SevenNet-l3i5 (machine-learned potential) run on MgCdSn2O6 in R3 finished: bulk modulus = 132 GPa
PET-OMAD-S (machine-learned potential) run on GeRu in #221 finished: bulk modulus = 217 GPa
SevenNet-0+D3(BJ) (machine-learned potential) run on Al₂In₃N₈Y₃ in #8 finished: bulk modulus = 166 GPa
PET-OMat-S (machine-learned potential) run on Co₂Ga₃Hf₃Zn in #174 finished: bulk modulus = 135 GPa
LDA run on GeSb2Se4 in R3m finished: bulk modulus = 49 GPa
PET-OMat-S (machine-learned potential) run on F₆HgMnRb₂ in #225 finished: bulk modulus = 52 GPa
MACE-MPA-0+D3(BJ) (machine-learned potential) run on Mg₂O₆SnTi in #146 finished: bulk modulus = 159 GPa
GGA-PBE run on AlNi₃Zn₂ in #123 finished: bulk modulus = 151 GPa
PET-OMat-S (machine-learned potential) run on CsLi2AuS2 in C2/m finished: bulk modulus = 10 GPa
PET-MAD-S 1.6 (machine-learned potential) run on B₆Ta₂V in #166 finished: bulk modulus = 238 GPa
GGA-PBEsol run on F₂N₂SiZr in #43 finished: bulk modulus = 144 GPa
PET-MAD-S 1.6 (machine-learned potential) run on ordered NbAs₀.₂₅P₀.₇₅ in #5 finished: bulk modulus = 167 GPa
GGA-PBE run on CdPt₂Sn in #187 finished: bulk modulus = 114 GPa
GGA-PBE run on ordered Sc₀.₆Ga₀.₄N in #71 finished: bulk modulus = 199 GPa
MACE-MPA-0 (machine-learned potential) run on Mg₃Pr in #225 (remark: not the ground state) finished: bulk modulus = 39 GPa
MACE-MPA-0 (machine-learned potential) run on C₅HfNNb₃Ti₂ in #8 finished: bulk modulus = 289 GPa
r²SCAN+D3(BJ) run on ordered Ta₀.₅Nb₀.₅C in #123 finished: bulk modulus = 333 GPa
PET-OMat-S (machine-learned potential) run on HgLi₈Na₄Pb₃ in #221 finished: bulk modulus = 20 GPa
MACE-MPA-0 (machine-learned potential) run on CoIrNiSi₆ in #44 finished: bulk modulus = 171 GPa
SevenNet-0+D3(BJ) (machine-learned potential) run on O₄S₄Ti₃Zr in #8 finished: bulk modulus = 30 GPa
PET-OMAD-S (machine-learned potential) run on Ge₄Pb₃Pd₈Sn in #8 finished: bulk modulus = 112 GPa
MACE-MPA-0+D3(BJ) (machine-learned potential) run on As₂Ga₃In₃Sb₄ in #8 finished: bulk modulus = 51 GPa
Stillinger-Weber (force field) run on ordered CdTe₀.₅S₀.₅ in #115 finished: bulk modulus = 49 GPa
GGA-PBEsol run on AlCu₂InO₄ in #164 finished: bulk modulus = 156 GPa
PET-MAD-S 1.6 (machine-learned potential) run on HfO₆Sr₂Zr in #123 finished: bulk modulus = 162 GPa
GGA-PBE run on B6As2PSb3 in P31m finished: bulk modulus = 115 GPa
GGA-PBEsol run on ZnCdIn4O8 in F-43m finished: bulk modulus = 141 GPa
SevenNet-0 (machine-learned potential) run on CMo₂NTi₂ in #44 finished: bulk modulus = 207 GPa
MACE-MPA-0 (machine-learned potential) run on Al₃N₂P₂Y in #8 finished: bulk modulus = 91 GPa
PET-OMat-S (machine-learned potential) run on CsLuS₂ in #166 finished: bulk modulus = 43 GPa
GGA-PBEsol run on Al₂As₃GaInP in #38 finished: bulk modulus = 69 GPa
MACE-MPA-0 (machine-learned potential) run on AlInN₆Sc₄ in #12 finished: bulk modulus = 200 GPa